Crystal  Space group  System  Functional  Density of electronic states g(E) within roughly 0.2 eV on either side of the Fermi level [states/eV per atom]  E_strained − E_unstrained [meV atom⁻¹]  Average in-plane stress (tensile positive) [GPa]
Ge5C3  Cm  (001) plane strained biaxially by +2%  GFN1-xTB (tight binding)  0.141  3.768  2.289